DFT results

Compound  Symmetry  Method  Result
Ag₄InBi  R3  WC  formation energy 0.03 eV per atom
EuPd₄Si₄  I4/m  PBE+U  largest spin moment on one atom 6.730 μB